Simulation summary

formula, system, theory, remark, "O 1s binding energy shift in the initial-state approximation, relative to the O mean in the pristine film [eV]", defect-induced initial-state shift in the O 1s binding energy of the same atom [eV]
amorphous InGaZnO4 quenched at 270 K/ps, "O atom (bonded to 1 In, 1 Ga and 2 Zn; 3.85 Å from the defect) at interstitial H (charge +1; as a hydroxyl; nearest metals Ga at 2.3 Å, Zn at 2.5 Å, Zn at 2.7 Å, In at 2.8 Å and In at 3.5 Å)", DFT-r2SCAN, "not checked against measurements; a learned potential made the glass; includes a lasting rearrangement of the glass; without the cell's charged background, about 0.2 eV higher per unit of positive charge; with the core hole its sign may differ", 0.35, 0.09